Calculated properties

Within mBJ, Bi2Si2O7 in C2/m, monoclinic (+1% biaxial strain parallel to (001)) is found to have a mean electron mass of 0.85 m_e.